{"formula": "I1 La4 O4 Sb1", "sg": "P-1", "xc": "r²SCAN+D4", "volume [Å³ per atom]": 22.6}
{"formula": "Au3 P5 W2", "sg": "P21/m", "xc": "r²SCAN+rVV10", "volume [Å³ per atom]": 16.1}
{"formula": "Cu1 In1 Te4 Zr1", "sg": "Pm", "xc": "r²SCAN+rVV10", "volume [Å³ per atom]": 30.2}
{"formula": "B2 C1 Pt2 Y1", "sg": "I4/mmm", "xc": "DFT (r2SCAN)", "volume [Å³ per atom]": 12.8}
{"formula": "Mo3 N6 Y2", "sg": "P-62m", "xc": "DFT (r2SCAN)", "volume [Å³ per atom]": 11.8}
{"formula": "Cu2SiO4", "sg": "Fddd", "xc": "r²SCAN+U", "volume [Å³ per atom]": 10.6}
{"formula": "Ga1 La1 O2", "sg": "R-3m", "xc": "DFT (r2SCAN)", "volume [Å³ per atom]": 17.9}
{"formula": "Bi2 Ir1 Se5", "sg": "P-3m1", "xc": "r²SCAN+rVV10", "volume [Å³ per atom]": 25.6}
{"formula": "Mg2 Ni1 O5 Zn2", "sg": "R-3m", "xc": "hybrid DFT (HSE06)", "volume [Å³ per atom]": 9.4}
{"formula": "SrMo2O5", "sg": "P-1", "xc": "DFT (r2SCAN)", "volume [Å³ per atom]": 14.1}
{"formula": "As1 Ge1 Sb1 Se5", "sg": "C2/m", "xc": "r²SCAN+rVV10", "volume [Å³ per atom]": 27.0}
{"formula": "ScZrTiFe6", "sg": "I-4m2", "xc": "DFT (r2SCAN)", "volume [Å³ per atom]": 14.3}